Compound & Space group & Case & Functional & Result \\
\hline
CsLaO$_6$Sn$_2$ & P4/mmm & -1.5% [001] uniaxial strain, lateral dimensions fixed & r2SCAN+rVV10 & electron effective mass m* 0.22 m_e \\
InNi$_2$ & C2/m & - & DFT (PBEsol) & calculated energy gap 0.00 eV \\
Ga$_4$Ti$_3$ & Immm & +2% uniaxial deformation along [100] & DFT (PBEsol) & volume per atom 15.6 Å³/atom \\
ZrO2 & P42/nmc & - & GLLB-SC & electron effective mass m* 1.03 m_e \\